Simulation summary

When Sc on Hf's site next to Si on Hf's site in HfO2 [Pca21] (charge -2, spin 1/2, about C1 symmetry, nucleus: Hf with 7 O at 2.09 to 2.23 Å, 3.32 Å from the atom with the most spin) is calculated with hybrid DFT (HSE06) (remark: the electron may be partly the host's own; the isotropic part lacks core polarization), the isotropic ¹⁷⁷Hf hyperfine coupling a is 7.66 MHz and the axial ¹⁷⁷Hf hyperfine coupling b (A∥ = a + 2b) is 0.61 MHz.